H3PO4-assisted hydrolysis of the Si–O bond in the SiO2 cluster model SiF3-OSi(OH)F2 in aqueous solution, microsolvated by 3 extra waters, 1 mol/L etchant, associative route
functional: PBE0-D3(BJ)/SMD//B3LYP-D4
remark: this method missed its lab check; in ωB97M-V/SMD it lies below a neighboring minimum, so is no barrier from that side
relative Gibbs energy of the third transition state (hydrogen transfer, 25 °C, separated reactants = 0): 27.7 kJ mol⁻¹

aqueous etching of the B–O linkage of the cluster B(OH)F-OSi(OH)3, modelling borosilicate glass, by HF in combination with HCl, 3 additional explicit water molecules, 1 M preassociated etchant, associative pathway
functional: r2SCAN-D4/SMD//B3LYP-D4
remark: this method missed its lab check; no saddle was found, so a constrained structure stands in for it
TS3 free energy vs. free reactants (H transfer with B-O bond rupture, 25 °C): 17.0 kJ mol⁻¹